DFT results

In2O3 in the Ia-3 structure with 1.56% substitution of In by Ga (4.8×10²⁰ cm⁻³), dopants: neutral and periodic, site neighbors: 6 O, lattice: undoped r2SCAN, site symmetry: -3, SOC: off / DFT (r2SCAN) (remark: not checked against measurements; another form is close in energy, and other methods may prefer it) / impurity potential seen by electrons 0.99 eV from E_C at a crystal momentum transfer of 0.54 Å⁻¹ (rms matrix element × V_cell) 11 eV Å³
C in-diffusion saddle point for the mixed Al–Ni termination of NiAl(110), C areal density 1.4 × 10¹⁴ cm⁻², lowest-energy subsurface site no deeper than 2.15 Å ↔ lowest-energy site at 2.15–4.3 Å depth / rev-vdW-DF2 (remark: a whole plane shifted sideways, so it may depend on the slab's size) / vertical position of C above the clean surface's outermost atoms -2.56 Å / C–Ni NN distance 1.87 Å / C–Al NN distance 1.95 Å / Bader charge on C -1.89 e
Mo in Im-3m, no. 229, chromium on the molybdenum sublattice at the γ_us configuration for (110) slip by 1/2[1-11] / RPBE on r2SCAN geometries (remark: not checked against measurements; the guest's magnetic state differs between sites; this method finds another magnetic state) / ΔE_seg (site adjacent to the fault plane, nearest position, negative = segregation favored) -0.020 eV
adsorbate-free anatase TiO2(101), ordered monolayer of the carboxylic acid C19H38O2 (R-COOH → RCOO* + H*, R = octadecyl, H* on a surface anion), grafting density 5.17 molecules/nm², 2 per simulation cell / BEEF-vdW on rev-vdW-DF2 geometries (remark: not checked against measurements) / average reaction energy per adsorbate (uncoated surface and gas as reference, negative = favourable) -2.01 eV
gas-phase dissociative ionization e⁻ + Si(OH)3(OMe) → Si(OH)3 + OCH3⁺ (rearranged) + 2 e⁻ / r2SCAN-D4//ωB97X-D3(BJ) (remark: not checked against measurements) / 0 K thermochemical threshold energy 12.38 eV
reaction NbBr2* + H* → NbBr* + HBr* on Si-terminated NbSi2(10-12) / harmonic transition-state theory on optB88-vdW//rev-vdW-DF2 (remark: the same calculation in rev-vdW-DF2 missed its lab check on barriers; the surface itself rearranges) / log10(k_f/s⁻¹) at 200 °C, per site at unit coverages -4.4 / log10(k_f/s⁻¹) at 300 °C, per site at unit coverages -1.1 / log10(k_f/s⁻¹) at 400 °C, per site at unit coverages 1.2
non-crystalline In–Ga–Zn oxide with [In]:[Ga]:[Zn] = 3:1:2, In atom (bonded to 5 O; 2.12 Å from the defect) at an O vacancy (charge +2; the missing O was bonded to 3 In; nearest metals In at 2.1 Å, In at 2.2 Å, In at 2.6 Å, In at 2.7 Å and Zn at 3.6 Å) / HSE06 on r2SCAN geometries (remark: such values missed their lab check, which had only other elements; a learned potential made the glass) / ¹¹⁵In NMR quadrupolar coupling parameter C_Q 214 MHz
Ce substituting for Zr at the 180° domain wall on (010) in ferroelectric orthorhombic (Pca2_1) ZrO2, tetragonal mode preserved across the wall, polar layers in registry, charge state 0, defect at (0, 0, 0) in the nonpolar parent cell, one defect per 54 Å² of wall, wall motion with O remaining inside its cation tetrahedron / LDA on r2SCAN+rVV10 geometries (remark: not checked against measurements) / energy barrier for the domain wall to step through the defect in the easier direction 0.129 eV / migration barrier for the domain-wall step through the defect, harder direction 0.260 eV / overall activation energy for the domain wall to cross the defect, easier direction 0.497 eV / maximum cumulative energy rise as the domain wall passes the defect, harder direction 0.498 eV / energy barrier for moving the defect-free domain wall over the same wall area 0.174 eV